DFT results

formula	system	functional	remark	result
the reaction Al(CH3)ClI* → AlClI* + CH3* on Al-terminated θ-CuAl2(001)	-	harmonic transition-state theory on optB88-vdW//rev-vdW-DF2	the same calculation in rev-vdW-DF2 missed its lab check on barriers	log10(k_1/s⁻¹), forward step, T = 200 °C 3.6; log10(k_1/s⁻¹), forward step, T = 300 °C 5.1; log10(k_1/s⁻¹), forward step, T = 400 °C 6.1; log₁₀(k_−1/s⁻¹), reverse step, per site with θ = 1 for each reacting adsorbate, T = 300 °C 6.1; log10 of the reactive sticking probability at 300 °C 0.0
Al(CH3)ClF(a) → AlClF(a) + CH3(a) at the Al-terminated Al3Ta(110) surface	-	harmonic transition-state theory on rev-vdW-DF2	this method missed its lab check on barriers	log10(k_1/s⁻¹), forward step, T = 200 °C 3.0; log10(k_1/s⁻¹), forward step, T = 300 °C 4.6; log10(k_1/s⁻¹), forward step, T = 400 °C 5.7; log₁₀(k_−1/s⁻¹), reverse step, per site with θ = 1 for each reacting adsorbate, T = 300 °C 10.3; log10 of the reactive sticking probability at 300 °C 0.0
cyclo[CCCH2CHCHCHCH2CH]* + O* → cyclo[CCCH2CHCHCCH2CH]* + OH* on Rh(111)	-	harmonic transition-state theory on RPBE//rev-vdW-DF2	-	log₁₀(k_1/s⁻¹), forward step, per site with θ = 1 for each adsorbed reactant, T = 200 °C -1.7; log₁₀(k_1/s⁻¹), forward step, per site with θ = 1 for each adsorbed reactant, T = 300 °C 1.0; log₁₀(k_1/s⁻¹), forward step, per site with θ = 1 for each adsorbed reactant, T = 400 °C 2.8; log₁₀(k_−1/s⁻¹), reverse step, per site with θ = 1 for each reacting adsorbate, T = 300 °C 3.9
reaction MoH2(Cp)* → MoH2* + (Cp)* on Mo/N-terminated β-Mo2N(001)	-	harmonic transition-state theory on RPBE//rev-vdW-DF2	no saddle, and the path may rise further	log10(k_1/s⁻¹), forward step, T = 200 °C -2.3; log10(k_1/s⁻¹), forward step, T = 300 °C 0.3; log10(k_1/s⁻¹), forward step, T = 400 °C 2.2; log₁₀(k_−1/s⁻¹), reverse step, per site with θ = 1 for each reacting adsorbate, T = 300 °C 10.2
step in which adsorbed CH2CCH2 and adsorbed O react to give adsorbed CH2CCH and adsorbed OH on Ir(111)	-	harmonic transition-state theory on rev-vdW-DF2	this method missed its lab check on barriers	log₁₀(k_1/s⁻¹), forward step, per site with θ = 1 for each adsorbed reactant, T = 200 °C -0.4; log₁₀(k_1/s⁻¹), forward step, per site with θ = 1 for each adsorbed reactant, T = 300 °C 2.0; log₁₀(k_1/s⁻¹), forward step, per site with θ = 1 for each adsorbed reactant, T = 400 °C 3.6; log₁₀(k_−1/s⁻¹), reverse step, per site with θ = 1 for each reacting adsorbate, T = 300 °C 2.7
cleavage of adsorbed SiN(C(CH3)(NCH3))(CH3) into surface-bound N,N'-dimethylacetamidinate and Si* on the (111) face of nickel	Me-amd: N,N'-dimethylacetamidinate	harmonic transition-state theory on rev-vdW-DF2	this method missed its lab check on barriers	log10(k_1/s⁻¹), forward step, T = 200 °C 9.1; log10(k_1/s⁻¹), forward step, T = 300 °C 9.6; log10(k_1/s⁻¹), forward step, T = 400 °C 10.0; log₁₀(k_−1/s⁻¹), reverse step, per site with θ = 1 for each reacting adsorbate, T = 300 °C 10.5
HI* + Br* → HBr* + I* on Mo(110)	-	harmonic transition-state theory on optB88-vdW//rev-vdW-DF2	the same calculation in rev-vdW-DF2 missed its lab check on barriers	log₁₀(k_1/s⁻¹), forward step, per site with θ = 1 for each adsorbed reactant, T = 200 °C 10.7; log₁₀(k_1/s⁻¹), forward step, per site with θ = 1 for each adsorbed reactant, T = 300 °C 11.0; log₁₀(k_1/s⁻¹), forward step, per site with θ = 1 for each adsorbed reactant, T = 400 °C 11.2; log₁₀(k_−1/s⁻¹), reverse step, per site with θ = 1 for each reacting adsorbate, T = 300 °C 11.9
reaction Ru(EtCp)2* → Ru(EtCp)* + (EtCp)* on Ru(0001)	-	harmonic transition-state theory on r²SCAN+rVV10//rev-vdW-DF2	the same calculation in rev-vdW-DF2 missed its lab check on barriers; the path may rise further; only an estimate, as no saddle converged	log10(k_1/s⁻¹), forward step, T = 200 °C -3.7; log10(k_1/s⁻¹), forward step, T = 300 °C -0.7; log10(k_1/s⁻¹), forward step, T = 400 °C 1.4; log₁₀(k_−1/s⁻¹), reverse step, per site with θ = 1 for each reacting adsorbate, T = 300 °C -23.0; log10 of the reactive sticking probability at 300 °C -2.2
breakdown of CH2NCH2 already adsorbed on Hf/N-terminated HfN(100) into CH2N* and CH2*	-	harmonic transition-state theory on RPBE//rev-vdW-DF2	the program warned about an electronic state	log10(k_1/s⁻¹), forward step, T = 200 °C 2.1; log10(k_1/s⁻¹), forward step, T = 300 °C 4.0; log10(k_1/s⁻¹), forward step, T = 400 °C 5.3; log₁₀(k_−1/s⁻¹), reverse step, per site with θ = 1 for each reacting adsorbate, T = 300 °C 2.3
elementary step CH3NHCH* + * → CH3NHC* + H* on Cu(111)	-	harmonic transition-state theory on RPBE//rev-vdW-DF2	-	log10(k_1/s⁻¹), forward step, T = 200 °C 4.5; log10(k_1/s⁻¹), forward step, T = 300 °C 6.0; log10(k_1/s⁻¹), forward step, T = 400 °C 7.0; log₁₀(k_−1/s⁻¹), reverse step, per site with θ = 1 for each reacting adsorbate, T = 300 °C 7.1
the reaction CH3CH2CH2CH* → CH3CH2CH2C* + H* on Si-terminated C49-TiSi2(021) (axes a < c < b)	-	harmonic transition-state theory on rev-vdW-DF2	this method missed its lab check on barriers	log10(k_1/s⁻¹), forward step, T = 200 °C 7.4; log10(k_1/s⁻¹), forward step, T = 300 °C 8.3; log10(k_1/s⁻¹), forward step, T = 400 °C 9.1; log₁₀(k_−1/s⁻¹), reverse step, per site with θ = 1 for each reacting adsorbate, T = 300 °C 4.5
SiClI2* → SiI2* + Cl* on the Si-terminated CoSi2(111) surface	-	harmonic transition-state theory on r²SCAN+rVV10//rev-vdW-DF2	the same calculation in rev-vdW-DF2 missed its lab check on barriers	log10(k_1/s⁻¹), forward step, T = 200 °C 9.7; log10(k_1/s⁻¹), forward step, T = 300 °C 10.3; log10(k_1/s⁻¹), forward step, T = 400 °C 10.6; log₁₀(k_−1/s⁻¹), reverse step, per site with θ = 1 for each reacting adsorbate, T = 300 °C 8.6
the reaction CO* → C* + O* on Al/Ni-terminated NiAl(110) precovered with 8.5 CO per nm²	0.94 nm² cell	harmonic transition-state theory on optB88-vdW//rev-vdW-DF2	the same calculation in rev-vdW-DF2 missed its lab check on clean surfaces' barriers; the barrier may be too high, as the path starts above the reactants' lowest state; the saddle has no imaginary mode on a rigid slab; the surface itself rearranges; the saddle is mainly another motion than the bond's breaking	log10(k_1/s⁻¹), forward step, T = 200 °C -6.2; log10(k_1/s⁻¹), forward step, T = 300 °C -3.1; log10(k_1/s⁻¹), forward step, T = 400 °C -0.9; log10 of the reactive sticking coefficient at 300 °C, neglecting site blocking by the layer -16.1
the reaction OH* → H* + O* on Ni-terminated δ-Ni2Si(100) (axes b < a < c)	-	harmonic transition-state theory on optB88-vdW//rev-vdW-DF2	the same calculation in rev-vdW-DF2 missed its lab check on barriers	log10(k_1/s⁻¹), forward step, T = 200 °C 1.7; log10(k_1/s⁻¹), forward step, T = 300 °C 3.7; log10(k_1/s⁻¹), forward step, T = 400 °C 5.1; log₁₀(k_−1/s⁻¹), reverse step, per site with θ = 1 for each reacting adsorbate, T = 300 °C 3.8
reaction MoF5* + Si* → MoF4* + SiF* on Si-terminated hexagonal MoSi2(10-11)	-	harmonic transition-state theory on r²SCAN+rVV10//rev-vdW-DF2	the same calculation in rev-vdW-DF2 missed its lab check on barriers; the surface itself rearranges; further bonds break past the saddle	log₁₀(k_1/s⁻¹), forward step, per site with θ = 1 for each adsorbed reactant, T = 200 °C -0.1; log₁₀(k_1/s⁻¹), forward step, per site with θ = 1 for each adsorbed reactant, T = 300 °C 2.3; log₁₀(k_1/s⁻¹), forward step, per site with θ = 1 for each adsorbed reactant, T = 400 °C 3.9; log₁₀(k_−1/s⁻¹), reverse step, per site with θ = 1 for each reacting adsorbate, T = 300 °C -1.6
transformation of surface-bound Ti(NH3)Cl3 into surface-bound Ti(HCl)(NH2)Cl2 on the nitrogen/titanium-terminated (100) face of TiN	-	harmonic transition-state theory on r²SCAN+rVV10//rev-vdW-DF2	the same calculation in rev-vdW-DF2 missed its lab check on barriers; further bonds break past the saddle	log10(k_1/s⁻¹), forward step, T = 200 °C -4.1; log10(k_1/s⁻¹), forward step, T = 300 °C -1.0; log10(k_1/s⁻¹), forward step, T = 400 °C 1.1; common logarithm of the rate constant of the back reaction in s⁻¹ at 300 °C 8.8
the reaction SiHCl3* → SiCl3* + H* on Si-terminated IrSi(011) (axes b < a < c)	-	harmonic transition-state theory on RPBE//rev-vdW-DF2	the reactant is unbound in this method, so this means little	log10(k_1/s⁻¹), forward step, T = 200 °C 10.5; log10(k_1/s⁻¹), forward step, T = 300 °C 10.8; log10(k_1/s⁻¹), forward step, T = 400 °C 11.0
elementary step TiH(CH3)Cl2* + H* ⟶ Ti(CH3)Cl2* + H2* on Al-terminated γ-phase TiAl(110)	-	harmonic transition-state theory on optB88-vdW//rev-vdW-DF2	the same calculation in rev-vdW-DF2 missed its lab check on barriers; the saddle is only one stage's, and another may be higher; DFT didn't follow the whole path	log₁₀(k_1/s⁻¹), forward step, per site with θ = 1 for each adsorbed reactant, T = 200 °C -2.6; log₁₀(k_1/s⁻¹), forward step, per site with θ = 1 for each adsorbed reactant, T = 300 °C 0.2; log₁₀(k_1/s⁻¹), forward step, per site with θ = 1 for each adsorbed reactant, T = 400 °C 2.3; log₁₀(k_−1/s⁻¹), reverse step, per site with θ = 1 for each reacting adsorbate, T = 300 °C 5.7
elementary step CHCHCHCHCO* + * → CCHCHCHCO* + H* on Co(0001)	-	harmonic transition-state theory on rev-vdW-DF2	this method missed its lab check on barriers	log10(k_1/s⁻¹), forward step, T = 200 °C 10.1; log10(k_1/s⁻¹), forward step, T = 300 °C 10.7; log10(k_1/s⁻¹), forward step, T = 400 °C 11.1; log₁₀(k_−1/s⁻¹), reverse step, per site with θ = 1 for each reacting adsorbate, T = 300 °C 9.0
elementary step SiHF* + * → SiH* + F* on W(110)	-	harmonic transition-state theory on RPBE//rev-vdW-DF2	-	log10(k_1/s⁻¹), forward step, T = 200 °C 2.7; log10(k_1/s⁻¹), forward step, T = 300 °C 4.4; log10(k_1/s⁻¹), forward step, T = 400 °C 5.6; log₁₀(k_−1/s⁻¹), reverse step, per site with θ = 1 for each reacting adsorbate, T = 300 °C 7.5